La3Y6In9Bi2Te16 (space group P1) (close pair) was studied in r²SCAN (remark: doubtful: the reference from which the result counts may be unsound), where its energy of the pair relative to the two isolated defects equals 0.121 eV.

Within GGA-PBEsol, Sc4In2Al2ON7 (space group Cm) (close pair) (remark: doubtful) is found to have an energy of the pair relative to the two isolated defects of 0.392 eV.

Within GGA-PBEsol, AlSn5Ge8Te14 (space group No. 8) (distant pair) (remark: doubtful) is found to have an energy of the pair relative to the two isolated defects of -0.093 eV.

Hf15Te10Br2 (space group No. 8) (near pair) was studied in r²SCAN+rVV10 (remark: doubtful: it includes the strain energy of another functional's geometry), where its energy of the pair relative to the two isolated defects equals 0.036 eV.

Within r²SCAN, In7HgP4As4 (space group No. 1) (near pair) (remark: doubtful: the cell, or its vacuum, may be too small for this result) is found to have an energy of the pair relative to the two isolated defects of -0.008 eV.

Sc7SnO12 (space group No. 1) (middle pair) was studied in MACE-MPA-0 (machine-learned potential), where its energy of the pair relative to the two isolated defects equals 0.500 eV.

CuPd7Ag10 (space group No. 1) (distant pair) was studied in HSE (remark: doubtful: it includes the strain energy of another functional's geometry), where its energy of the pair relative to the two isolated defects equals 0.105 eV.

Re3Cl8F (space group No. 8) (distant pair) was studied in rVV10 (remark: doubtful: the reference from which the result counts may be unsound), where its energy of the pair relative to the two isolated defects equals -0.312 eV.

Within PET-OMat-S (machine-learned potential), Sn2Bi10Se9O12 (space group P1) (close pair) (remark: doubtful: the cells may differ in a second way, such as a distortion that only some of them made, so their differences needn't come from the stated change) is found to have an energy of the pair relative to the two isolated defects of -0.103 eV.

Within r²SCAN+SOC, Mg3Al2Cd16Te21 (space group No. 8) (near pair) (remark: doubtful: it includes the strain energy of another functional's geometry) is found to have an energy of the pair relative to the two isolated defects of -0.183 eV.

Ag5SnP2Se8 (space group No. 1) (middle pair) was studied in LDA (remark: doubtful: it includes the strain energy of another functional's geometry), where its energy of the pair relative to the two isolated defects equals -0.459 eV.

Ir7SbSi10 (space group No. 6) (middle pair) was studied in r²SCAN (remark: doubtful), where its energy of the pair relative to the two isolated defects equals -0.931 eV.

Within HISS, WSi5C5N (space group No. 1) (middle pair) (remark: doubtful: it includes the strain energy of another functional's geometry) is found to have an energy of the pair relative to the two isolated defects of 0.066 eV.

Within r²SCAN, Ga3B15P16O2 (space group Cm) (middle pair) (remark: doubtful: the cells may differ in a second way, such as a distortion that only some of them made, so their differences needn't come from the stated change) is found to have an energy of the pair relative to the two isolated defects of -5.639 eV.

Hg2Zn6Se5STe2 (space group No. 1) (distant pair) was studied in TM (remark: doubtful: it includes the strain energy of another functional's geometry), where its energy of the pair relative to the two isolated defects equals -0.109 eV.

Within PBEsol+D3(BJ), Bi3Sb3O3AsS5 (space group No. 35) (middle pair) (remark: doubtful: it includes the strain energy of another functional's geometry) is found to have an energy of the pair relative to the two isolated defects of 0.860 eV.